DFT results

At the HSE06 ΔSCF on r2SCAN+rVV10 geometries level, a surface Zr atom (bonded to 6 O, and to N of the adsorbate; 1.1 Å below the adsorbate-free surface's top heavy atom) beside intact adsorbed aniline on clean m-ZrO2(-111) (surface coverage 0.75 nm⁻²) (remark: its lab check passed, but had no case like this; its calibration, in a metal, may not carry over; less sure for a transition metal in a compound) shows a Zr 3d5/2 core-electron binding energy (CEBE) from the adsorbate-free substrate's vacuum level on a scale anchored to one measured line of 186.87 eV.